Calculated properties

| Crystal | Symmetry | Method | Result |
|---|---|---|---|
| GeSi3O8 | C2/m | GGA-PBE | conduction-band effective mass 0.43 m_e |
| Pb2SnSSe2 | Immm | GGA-PBE | compression modulus 48 GPa |